DFT results

Calculations on SrMg2In4 [I4/mmm] with r²SCAN yield an electrons per atom (filled shells, In 5s) of 1.4, a band centre from the Fermi level (filled shells, In 5s) of -5.47 eV, an electrons per atom (filled shells, In 5p) of 2.6 and a band centre from the Fermi level (filled shells, In 5p) of -2.74 eV.

With r²SCAN, we obtain for AlNiPdZr [P6_3mc] an electrons per atom (filled shells, Zr 4d) of 2.9, a band centre from the Fermi level (filled shells, Zr 4d) of -2.36 eV, an electrons per atom (filled shells, Ni 3d) of 8.8, a band centre from the Fermi level (filled shells, Ni 3d) of -1.93 eV, an electrons per atom (filled shells, Pd 4d) of 9.2 and a band centre from the Fermi level (filled shells, Pd 4d) of -3.99 eV.

With r2SCAN+rVV10, we obtain for C18H4CuF10N2O4 [P-1] an electrons per atom (filled shells, Cu 3d) of 9.3, a band centre from the valence band top (filled shells, Cu 3d) of -2.06 eV, an electrons per atom (filled shells, C 2p) of 2.3, a band centre from the valence band top (filled shells, C 2p) of -5.91 eV, an electrons per atom (filled shells, O 2p) of 4.7 and a band centre from the valence band top (filled shells, O 2p) of -3.55 eV.

Calculations on GaPdRhSc [I-4m2] with r²SCAN yield an electrons per atom (filled shells, Sc 3d) of 1.8, a band centre from the Fermi level (filled shells, Sc 3d) of -2.88 eV, an electrons per atom (filled shells, Rh 4d) of 8.4, a band centre from the Fermi level (filled shells, Rh 4d) of -2.72 eV, an electrons per atom (filled shells, Pd 4d) of 9.2 and a band centre from the Fermi level (filled shells, Pd 4d) of -3.95 eV.

Calculations on LaMg2GeN [Cmcm] with r²SCAN yield an electrons per atom (filled shells, La 5d) of 1.7, a band centre from the Fermi level (filled shells, La 5d) of -3.04 eV, an electrons per atom (filled shells, La 4f) of 0.2, a band centre from the Fermi level (filled shells, La 4f) of -2.23 eV, an electrons per atom (filled shells, Ge 4s) of 1.6 and a band centre from the Fermi level (filled shells, Ge 4s) of -8.87 eV.

Calculations on AlMn3Zr2 [P6_3/mmc] with r²SCAN yield an electrons per atom (filled shells, Zr 4d) of 3.2, a band centre from the Fermi level (filled shells, Zr 4d) of -1.58 eV, an electrons per atom (filled shells, Mn 3d) of 5.6, a band centre from the Fermi level (filled shells, Mn 3d) of -2.82 eV, an electrons per atom (filled shells, Al 3p) of 2.7 and a band centre from the Fermi level (filled shells, Al 3p) of -2.64 eV.

Calculations on CoO8Pu2Zn [Cmmm] with r2SCAN+U yield an electrons per atom (filled shells, Pu 5f) of 4.7, a band centre from the valence band top (filled shells, Pu 5f) of -2.12 eV, an electrons per atom (filled shells, O 2p) of 4.6 and a band centre from the valence band top (filled shells, O 2p) of -3.04 eV.

Calculations on Cs2HfLa2S6 [C2/m] with r2SCAN+rVV10 yield an electrons per atom (filled shells, Cs 5p) of 6.0, a band centre from the valence band top (filled shells, Cs 5p) of -7.63 eV, an electrons per atom (filled shells, La 5d) of 1.7, an electrons per atom (filled shells, La 4f) of 0.2, a band centre from the valence band top (filled shells, La 4f) of -0.71 eV and an electrons per atom (filled shells, Hf 5d) of 2.5.

With r2SCAN+rVV10, we obtain for BiCl6LiSn [P-31c] an electrons per atom (filled shells, Bi 6s) of 2.0, a band centre from the valence band top (filled shells, Bi 6s) of -9.72 eV, an electrons per atom (filled shells, Bi 6p) of 1.8, an electrons per atom (filled shells, Sn 5s) of 1.9, a band centre from the valence band top (filled shells, Sn 5s) of -4.67 eV and an electrons per atom (filled shells, Sn 5p) of 1.3.

With r²SCAN, we obtain for O6P2Pd [C2/c] an electrons per atom (filled shells, Pd 4d) of 8.5, a band centre from the valence band top (filled shells, Pd 4d) of -1.15 eV, an electrons per atom (filled shells, P 3p) of 1.1, a band centre from the valence band top (filled shells, P 3p) of -6.80 eV, an electrons per atom (filled shells, O 2p) of 4.8 and a band centre from the valence band top (filled shells, O 2p) of -4.40 eV.

With r2SCAN+rVV10, we obtain for C12H14CdN4O7S [Cc] an electrons per atom (filled shells, Cd 4d) of 10, a band centre from the valence band top (filled shells, Cd 4d) of -6.61 eV, an electrons per atom (filled shells, C 2p) of 2.8, a band centre from the valence band top (filled shells, C 2p) of -4.66 eV, an electrons per atom (filled shells, O 2p) of 4.6 and a band centre from the valence band top (filled shells, O 2p) of -3.44 eV.

With r²SCAN, we obtain for BiGaNi2Zr2 [I-42d] an electrons per atom (filled shells, Zr 4d) of 3.1, a band centre from the valence band top (filled shells, Zr 4d) of -1.92 eV, an electrons per atom (filled shells, Ni 3d) of 8.8, a band centre from the valence band top (filled shells, Ni 3d) of -1.96 eV, an electrons per atom (filled shells, Ga 4s) of 1.2 and a band centre from the valence band top (filled shells, Ga 4s) of -6.26 eV.